First-principles data

formula, space group, system, theory, remark, result, experiment
monoclinic HfSbSe4, "C2/m, no. 12", "2D sheet, 2-layer slab", r2SCAN+D3(BJ), -, average nearest-neighbour interatomic distance 2.690 Å; out-of-plane distance between the outermost atoms 9.368 Å; mean interlayer d-spacing 6.189 Å, -
trigonal lead germanate, "P3, no. 143", "Sb_{Pb} (site 7 of 9), site fraction 1/15", WC, doubtful: it includes the strain energy of another functional's geometry, energy of substitution 1.75 eV, -
tetragonal Ca2SeTe, "P4/mmm, no. 123", "As_{Se}, 25% As doping", MS-PBEl, -, total magnetization of the cell 0.947 Bohr magnetons, -
tetragonal YSc2Pt9, "P4/mmm, no. 123", "Mn_{Sc}, site fraction 1/4", BEEF-vdW, doubtful: it includes the strain energy of another functional's geometry, energy of substitution 2.85 eV, -
Pb3SSe2, P-3m1, "(11-20) surface, 8.5 Å film", DFT (r2SCAN), -, average nearest-neighbour interatomic distance 2.798 Å; slab thickness between the outermost nuclei 6.541 Å; minimum nearest-neighbour distance 2.734 Å, -
orthorhombic FePd3Cu(100) surface, "Cmcm, no. 63", film thickness 5.8 Å, DFT (r2SCAN), -, DOS within ~0.2 eV of E_F 0.596 states/eV per atom; spin polarization ratio near the Fermi energy -66.05 %; maximum local spin moment 3.611 Bohr magnetons, -
trigonal In3Ga3P2As4, "P3m1, no. 156", "Hg_{In} (next to 4 P), site fraction 1/9", N12, -, energy of substitution 1.33 eV, -
orthorhombic MgZnGeO4, "Imma, no. 74", -, hybrid DFT (HSE06), doubtful: it includes the strain energy of another functional's geometry, formation energy per atom -2.05 eV per atom, -
CaPdCuZn, R3m, "(11-20) surface, 4.3 Å film", DFT (r2SCAN), -, average nearest-neighbour interatomic distance 2.583 Å; slab thickness between the outermost nuclei 2.260 Å; minimum nearest-neighbour distance 2.468 Å, -
orthorhombic ScTiNi(001) surface, "Pnma, no. 62", film thickness 3.7 Å, vdW-DF2, doubtful: it includes the strain energy of another functional's geometry, surface formation energy 1.37 J m-2, -
monoclinic Nb3Mn2Co7, "C2/m, no. 12", "Rh_{Co} (6-fold site), site fraction 1/21", DFT (PBEsol), -, DOS within ~0.4 eV of E_F 1.242 states/eV per atom; spin polarization ratio near the Fermi energy 2.92 %; total magnetization of the cell 7.687 Bohr magnetons; maximum local spin moment 1.384 Bohr magnetons, -
Sc2Pd2Sn, P4/mbm, "Pb substituting for Sn, 1 in 6", hybrid DFT (HSE06), -, energy of substitution 0.50 eV, -
hexagonal strontium aluminate, "P63, no. 173", "N_{O} (site 2 of 4), site fraction 1/24", DFT (r2SCAN), -, total magnetization of the cell 1 Bohr magnetons; maximum local spin moment 0.634 Bohr magnetons, -
tetragonal Co4Ni, "I4/m, no. 87", -, HSE12s, doubtful: the cell isn't fully relaxed, average volume per atom 12.7 Å³/atom, -
orthorhombic ZrTiTaGe2, "Cmmm, no. 65", -, DFT (r2SCAN), -, bulk modulus B_0 158 GPa, -
monoclinic TiAu9, "C2/m, no. 12", -, DFT (PBEsol), without LO-TO splitting, highest phonon wavenumber at q = 0 (without LO–TO splitting) 206 1/cm, -
RuIrCo3, -, "(010)-oriented film, about 7 Å thick, orientation given in the ordered crystal's axes, with rhodium in place of the outermost cobalt", optPBE-vdW, -, computed VBM–CBM gap 0.00 eV, -
inverse spinel magnesium indium oxide, "Imma, no. 74", "Ag_{Mg}, site fraction 1/4", DD-r2SCANH, doubtful, computed max. energy gap near E_F 2.471 eV, -
monoclinic WIrRh, "P21/m, no. 11", -, MACE-MPA-0 (machine-learned potential), -, bulk modulus B_0 368 GPa, -
cubic DyCu4In, "F-43m, no. 216", "Lu_{Dy}, site fraction 1/4", DFT (r2SCAN), -, DOS within ~0.4 eV of E_F 0.631 states/eV per atom; spin polarization ratio near the Fermi energy -61.61 %; total magnetization of the cell 14.67 Bohr magnetons; maximum local spin moment 4.742 Bohr magnetons, -
K5H4F, Immm, "(100) surface, 7.8 Å film", HISS, -, computed minimum direct band gap 4.055 eV, -
cubic MgScZrIr(110) surface, "F-43m, no. 216", film thickness 14.1 Å, hybrid DFT (HSE06), "doubtful: the cells may differ in a second way, such as a distortion that only some of them made, so their differences needn't come from the stated change", vacuum work function 3.08 eV, -
DyCd2, P6/mmm, "(11-20) surface, 9.9 Å film", DFT (PBEsol), -, average nearest-neighbour interatomic distance 2.985 Å; slab thickness between the outermost nuclei 7.538 Å; minimum nearest-neighbour distance 2.803 Å, -
orthorhombic ScIrAl2, "Cmcm, no. 63", -, DFT (r2SCAN), -, DOS within ~0.2 eV of E_F 0.527 states/eV per atom, -
TiV2Mn, Immm, "neutral Ti-on-V antisite, 36-atom cell", DFT-LDA, -, DOS within ~0.4 eV of E_F 1.052 states/eV per atom, -
orthorhombic PuCoC2(010) surface, "Amm2, no. 38", film thickness 4.5 Å, rVV10, -, vacuum work function 3.97 eV, -
hexagonal ZrTaW4, "P63mc, no. 186", -, rMS-RPBEl, -, computed VBM–CBM gap 0.00 eV, -
orthorhombic silver(I) nitrate(001) surface, "P21212, no. 18", film thickness 5.1 Å, HSEsol, -, ionization potential (IP) 8.03 eV, -
hcp Sn, P63/mmc, "(0001) surface, 16.0 Å film", DFT (r2SCAN), -, surface formation energy 0.35 J m-2, Sn (I41/amd): mean surface energy 0.68 J/m² (solid at melting point)
tetragonal CdZn2STe2, "I-4m2, no. 119", "neutral Vac_{Te}, supercell size: 30 atoms, reference: pure elements", hybrid DFT (HSE06), -, E_form 2.29 eV, -
tetragonal SnGe2(100) surface, "I-4m2, no. 119", "d_slab = 6.3 Å, hydrogen termination", DFT (r2SCAN), -, E_vac − E_CBM 3.64 eV, -
orthorhombic Co2Al(100) surface, "Cmmm, no. 65", film thickness 8.0 Å, DFT (r2SCAN), -, DOS within ~0.2 eV of E_F 0.526 states/eV per atom; spin polarization ratio near the Fermi energy -29.41 %; maximum local spin moment 2.079 Bohr magnetons, -